Computed values

When the reaction Mo((CH3)3CN)Cl* → Mo((CH3)3CN)* + Cl* on Mo(110) is calculated with harmonic transition-state theory on RPBE//rev-vdW-DF2 (remark: a bond is so stretched that an adsorbate may be little more than its pieces; a ligand is bound by another atom than usual), the log10 of the backward rate constant in s⁻¹ (300 °C, per site at unit coverages) is 7.6.

When the reaction SiCl* → Cl* + Si* on Si-terminated tetragonal MoSi2(112) is calculated with harmonic transition-state theory on RPBE//rev-vdW-DF2 (remark: the saddle has no imaginary mode on a rigid slab; the saddle is mainly another motion than the bond's breaking), the log10 of the backward rate constant in s⁻¹ (300 °C, per site at unit coverages) is 4.0.

When the reaction Al(acac)I* → Al(acac)* + I* on Al/Rh-terminated RhAl(110) (acac: acetylacetonate) is calculated with harmonic transition-state theory on RPBE//rev-vdW-DF2 (remark: an earlier saddle may be higher), the log10 of the backward rate constant in s⁻¹ (300 °C, per site at unit coverages) is 8.7.

When Ti(CH₃)Cl₃* + AlCl₃* -> Ti(CH₃)Cl₂* + AlCl₄* on γ-TiAl(110) with Al termination is calculated with harmonic transition-state theory on RPBE//rev-vdW-DF2 (remark: may include the slab's own magnetism; further bonds break past the saddle), the log10 of the backward rate constant in s⁻¹ (300 °C, per site at unit coverages) is 10.5.

When the reaction Ru(CH3C(O)CHC(CH2)O)(acac)(CO)2* → Ru(acac)(CO)2* + CH3C(O)CHC(CH2)O* on Ru(0001) precovered with 15.7 Si per nm² (1.59 nm² cell, acac: acetylacetonate) is calculated with harmonic transition-state theory on optB88-vdW//rev-vdW-DF2 (remark: the same calculation in rev-vdW-DF2 missed its lab check on clean surfaces' barriers; the search may have missed a lower arrangement of the layer; the barrier may be far too high, as the top wasn't joined to the reactant; no saddle, as the path falls straight to the products; further bonds break past the saddle), the log10 of the backward rate constant in s⁻¹ (300 °C, per site at unit coverages) is -9.8.

We ran harmonic transition-state theory on rev-vdW-DF2 on the dissociation of Rh(cyclo[C(CH$_2$)CHCHCHCH])(CHD)* into Rh(CHD)* and cyclo[C(CH$_2$)CHCHCHCH]* on the Rh(211) surface (chd: 1,3-cyclohexadiene) (remark: this method missed its lab check on barriers; no saddle, as the path falls straight to the products) and found that its log10 of the backward rate constant in s⁻¹ (300 °C, per site at unit coverages) is 5.2.

When dissociation of adsorbed SiCl$_3$OC(CH$_3$)(CHC(CH$_3$)(O)) into adsorbed acetylacetonate (acac) and adsorbed SiCl$_3$ on the Co/Si-terminated (100) surface of CoSi (acac: acetylacetonate) is calculated with harmonic transition-state theory on RPBE//rev-vdW-DF2 (remark: only an estimate, as no saddle converged), the log10 of the backward rate constant in s⁻¹ (300 °C, per site at unit coverages) is -0.9 and the log10 of the reaction probability per collision from the gas (300 °C) is -13.2.

When the splitting of CHCC* into CH* and C2* on the NbSi$_2$(10-12) surface with silicon as the outermost layer is calculated with harmonic transition-state theory on optB88-vdW//rev-vdW-DF2 (remark: the same calculation in rev-vdW-DF2 missed its lab check on barriers), the log10 of the backward rate constant in s⁻¹ (300 °C, per site at unit coverages) is 4.7.

We ran harmonic transition-state theory on r²SCAN+rVV10//rev-vdW-DF2 on Co(CH$_3$)Cl* + H* → CoCl* + CH$_4$* on CoAl(110) (Al/Co termination) (remark: the same calculation in rev-vdW-DF2 missed its lab check on barriers; the energy of spin polarization is rev-vdW-DF2's; the program warned about an electronic state; the saddle is only one stage's, and another may be higher; DFT didn't follow the whole path; the slab's lower magnetic state isn't used) and found that its log10 of the backward rate constant in s⁻¹ (300 °C, per site at unit coverages) is 6.9.

We ran harmonic transition-state theory on optB88-vdW//rev-vdW-DF2 on the loss of one I atom from adsorbed SiICH₂CHCH₂ to the Ni/Si-terminated NiSi(111) surface, leaving SiCH₂CHCH₂* and I* (remark: the same calculation in rev-vdW-DF2 missed its lab check on barriers; a pose that displaces a surface atom is lower; the saddle has no imaginary mode on a rigid slab; the surface itself rearranges) and found that its log10 of the backward rate constant in s⁻¹ (300 °C, per site at unit coverages) is 11.0.

We ran harmonic transition-state theory on rev-vdW-DF2 on the NH$_2$* + O* -> NH* + OH* step on the Al-terminated RuAl(100) slab (remark: this method missed its lab check on barriers) and found that its log10 of the backward rate constant in s⁻¹ (300 °C, per site at unit coverages) is 12.8.

When the reaction Al(CH3CH(CH2)CH3)3I* + Cu* → Al(CH3CH(CH2)CH3)2I* + Cu(CH3CH(CH2)CH3)* on Al-terminated θ-CuAl2(001) is calculated with harmonic transition-state theory on optB88-vdW//rev-vdW-DF2 (remark: the same calculation in rev-vdW-DF2 missed its lab check on barriers; the saddle is only one stage's, and another may be higher; DFT didn't follow the whole path; the saddle is mainly another motion than the bond's breaking), the log10 of the backward rate constant in s⁻¹ (300 °C, per site at unit coverages) is 4.3.

We ran harmonic transition-state theory on RPBE//rev-vdW-DF2 on the reaction Al(CH3)2Br* → Al(CH3)Br* + CH3* on W(110) (remark: a bond is so stretched that an adsorbate may be little more than its pieces; no saddle, as the path falls straight to the products; a reactant or product has no intact minimum) and found that its log10 of the backward rate constant in s⁻¹ (300 °C, per site at unit coverages) is 7.9.

When SiBr$_3$Cl(ads) → SiBr$_3$(ads) + Cl(ads) on Si-terminated C54-phase TiSi$_2$(111) is calculated with harmonic transition-state theory on RPBE//rev-vdW-DF2, the log10 of the backward rate constant in s⁻¹ (300 °C, per site at unit coverages) is 1.5 and the log10 of the reaction probability per collision from the gas (300 °C) is -14.1.

When the reaction cyclo[CH2CH2CH2CH2CH2]* → cyclo[CH2CH2CH2CH2CH]* + H* on Ir(111) is calculated with harmonic transition-state theory on RPBE//rev-vdW-DF2, the log10 of the backward rate constant in s⁻¹ (300 °C, per site at unit coverages) is 9.0 and the log10 of the reaction probability per collision from the gas (300 °C) is -12.8.

We ran harmonic transition-state theory on optB88-vdW//rev-vdW-DF2 on bond scission in Mo(NH$_3$)F$_3$* to give MoF$_3$* and NH$_3$* on a β-Mo$_2$N(001) slab terminated by Mo and N atoms (remark: the same calculation in rev-vdW-DF2 missed its lab check on barriers; the program warned about an electronic state) and found that its log10 of the backward rate constant in s⁻¹ (300 °C, per site at unit coverages) is 4.3.